Simulation summary

| compound | case | method | remark | result |
|---|---|---|---|---|
| 3-atom Mn cluster on the bare AlN(10$\bar{1}$0) surface | most stable three-dimensional or standing geometry | r2SCAN+rVV10 | the heaped form may be barely stable, or a saddle | shortest Mn-Mn distance within the cluster 2.59 Å; shortest distance to a surface N atom 2.13 Å; net Bader charge on the cluster 1.20 e; net Hirshfeld spin moment on the cluster 3.8 μB; adhesion energy against the free cluster frozen in this shape (positive if bound) 5.61 eV |
| Mn_5 on clean Ti-terminated TiN(111) | most stable three-dimensional or standing geometry | DFT (PBEsol) | the slab's magnetism may be an artefact | shortest Mn-Mn distance within the cluster 2.34 Å; shortest distance to a surface Ti atom 2.49 Å; net Bader charge on the cluster -1.79 e; net Hirshfeld spin moment on the cluster 9.4 μB; adhesion energy against the free cluster frozen in this shape (positive if bound) 10.71 eV |
| Mn_6 cluster on α-cristobalite SiO$_2$(101) with 4.9 single silanols per nm² | most stable flat-lying geometry | r2SCAN+rVV10 | may include a change of the surface itself; the flat form may be barely stable, or a saddle; the flat form isn't level | shortest Mn-Mn distance within the cluster 2.59 Å; shortest distance to a surface O atom 2.25 Å; net Bader charge on the cluster 0.61 e; net Hirshfeld spin moment on the cluster 0.2 μB; adhesion energy against the free cluster frozen in this shape (positive if bound) 1.38 eV |
| Mn_4 cluster on an h-BN monolayer | most stable flat-lying geometry | r2SCAN+rVV10 | the flat form may be barely stable, or a saddle; its magnetic state differs between methods | shortest Mn-Mn distance within the cluster 2.66 Å; shortest distance to a surface N atom 3.09 Å; net Bader charge on the cluster 0.15 e; net Hirshfeld spin moment on the cluster 19.6 μB; adhesion energy against the free cluster frozen in this shape (positive if bound) 0.64 eV |
| 4-atom Mn cluster on the bare GaN(10$\bar{1}$0) surface | most stable three-dimensional or standing geometry | r2SCAN+rVV10 | - | shortest Mn-Mn distance within the cluster 2.54 Å; shortest distance to a surface N atom 1.93 Å; net Bader charge on the cluster 1.17 e; net Hirshfeld spin moment on the cluster 8.1 μB; adhesion energy against the free cluster frozen in this shape (positive if bound) 5.85 eV |
| a 6-atom Mn cluster on monolayer MoS2 | lowest heaped or upright form | r2SCAN+rVV10 | - | shortest Mn-Mn distance within the cluster 2.51 Å; shortest distance to a surface S atom 2.19 Å; net Bader charge on the cluster 2.68 e; net Hirshfeld spin moment on the cluster 2.6 μB; adhesion energy against the free cluster frozen in this shape (positive if bound) 4.30 eV |
| 2-atom manganese nucleus on the graphene surface | most stable flat-lying geometry | r2SCAN+rVV10 | - | shortest Mn-Mn distance within the cluster 2.84 Å; shortest distance to a surface C atom 2.53 Å; net Bader charge on the cluster 0.76 e; net Hirshfeld spin moment on the cluster 10.5 μB; adhesion energy against the free cluster frozen in this shape (positive if bound) 1.09 eV |
| monolayer WSe$_2$ with an adsorbed Mn_2 cluster | most stable flat-lying geometry | r2SCAN+rVV10 | - | shortest Mn-Mn distance within the cluster 2.66 Å; shortest distance to a surface Se atom 2.69 Å; net Bader charge on the cluster 0.77 e; net Hirshfeld spin moment on the cluster 9.6 μB; adhesion energy against the free cluster frozen in this shape (positive if bound) 1.33 eV |